DFT results

crystal  symmetry  system  functional  atomic volume [Å3/atom]
Ag2InGaTe2Se2  C2  -  DFT (r2SCAN)  29.3
Bi$_3$ScO$_6$  #148  -  HSEsol  15.6
anti-ThCr2Si2-type Er2BiO2  I4/mmm  -  DFT (r2SCAN)  19.5
La$_2$Ru$_3$Ge$_5$  #72  -  DFT (r2SCAN)  18.7
Sc$_{16}$In$_{15}$AlO$_{48}$  #146  -  r2SCANh  12.0
HoAl2Si2  P-3m1  -  DFT (r2SCAN)  19.7
Li2BaBi2  P4/nmm  -  r2SCAN+rVV10  27.8
CuCdInSe$_3$  #122  -  r2SCAN+rVV10  25.5
Sc$_5$Co$_2$  #15  -  DFT (r2SCAN)  19.6
CaB$_4$ (calcium tetraboride)  #62  -  DFT (r2SCAN)  9.8
Sc4Hf12H  P3m1  no spin  DFT (r2SCAN)  21.4
SrZr$_7$SbO$_{16}$  #1  -  r2SCAN0  12.8
cubic gallium antimonide  -  nonmagnetic calculation  r2SCAN+rVV10  28.5
InAsTe  #62  -  r2SCAN+rVV10  30.4
Fe$_4$Al$_3$  #166  nonmagnetic calculation  DFT (r2SCAN)  11.3
BaBe$_2$N$_2$  #140  -  DFT (r2SCAN)  13.4
LiTi$_3$Te$_6$  #162  -  r2SCAN+rVV10  26.3
Sr$_3$La$_4$O$_9$  #9  -  hybrid DFT (HSE06)  16.3
MnZr$_{15}$O$_{32}$  #1  -  DFT (r2SCAN)  11.2
CaAl2Sb2O7  R32  -  HSEsol  14.8
Sr$_2$CuAl$_7$  #99  -  r2SCAN+rVV10  20.9
Cu2SnSe2S  Cc  -  hybrid DFT (HSE06)  22.5
SrBi$_2$Te$_4$  #166  -  HSE06+D3  33.3
Ca$_{23}$Hf$_4$GeO$_{32}$  #8  -  DFT (r2SCAN)  14.5